Simulation summary

Within DFT-LDA, eta-Cu2In in P63/mmc is found to have an electronic DOS in a window of about ±0.2 eV centered on the Fermi energy of 0.186 states/eV per atom.

RuCu3 in Pmmm was studied in WC, where its electronic DOS in a window of about ±0.2 eV centered on the Fermi energy equals 0.688 states/eV per atom and its ⟨vF⟩ equals 4.149 10⁵ m/s.